Calculated properties

PtZrF₆ (R3̄) by r2SCAN => heat of formation -2.66 eV/atom
ZrAuGa (F-43m) by PBEsol => heat of formation -0.59 eV/atom
CuSiSO₂ (Pmc2₁), at 1 GPa by r2SCAN+D3(BJ) => cell parameter a 2.906 Å, crystallographic density Dx 3.783 g cm⁻³, average nearest-neighbor distance 1.802 Å, smallest first-neighbour distance of oxygen 1.599 Å, largest O–ligand distance in the first coordination shell 1.661 Å, ΔV/V0 -2.925 %
Ag₂InGa (P4/mmm) by r2SCAN => V/N 18.8 A^3/atom